First-principles data

Within r2SCAN, Zr2TaFe8Al (space group R3m) is found to have a mean atoms-in-molecules (AIM) basin volume for Zr of 13.5 Å³, a mean atoms-in-molecules (AIM) basin volume for Ta of 16.5 Å³, a mean atoms-in-molecules (AIM) basin volume for Fe of 13.9 Å³ and a mean atoms-in-molecules (AIM) basin volume for Al of 12.6 Å³.

Y2Pt5Ga4 (space group Fmmm) was studied in r2SCAN, where its B0 equals 143 GPa.

Within r2SCAN+rVV10, Sr3AlAs3 (space group Pnma) is found to have a ⟨q_Bader⟩(Sr) of 1.41 e, a ⟨q_Bader⟩(Al) of 1.85 e and a ⟨q_Bader⟩(As) of -2.03 e.

Within r2SCAN, hexagonal La2O3 (space group P-3m1) is found to have a number of 5d electrons per lanthanum atom in filled states of 1.2, a barycentre of the filled part of the La 5d band referenced to the valence band edge Ev of -1.79 eV, a number of 4f electrons per lanthanum atom in filled states of 0.2, a barycentre of the filled part of the La 4f band referenced to the valence band edge Ev of -0.94 eV, a number of 2p electrons per oxygen atom in filled states of 4.8 and a barycentre of the filled part of the O 2p band referenced to the valence band edge Ev of -1.20 eV.

Within r2SCAN+rVV10 shifted to the HSE06 gap, CsCaSmCl6 (space group P-31c) is found to have a RI (long-wavelength limit) of 1.61, an electronic part of the relative permittivity (εel) of 2.60, a refractive index at 589 nm of 1.63, a long-wavelength birefringence of 0.005, a birefringence Δn at 589 nm of 0.005 and a νd of 43.

Within r2SCAN, Ni6Ge2P (space group P-62m) is found to have a density of states at the Fermi level of 0.21 per eV per atom.

Within HSE06, Cu2NiSnS4 (space group C2) is found to have a calculated direct gap Eg^dir of 1.14 eV.

ScHfRu2 (space group P4/mmm) was studied in r2SCAN, where its absorption cross section per unit volume of a small sphere in water from 400 to 700 nm equals 12 μm²/μm³ and its absorption cross section per unit volume of a small sphere in water from 700 to 1350 nm equals 8.0 μm²/μm³.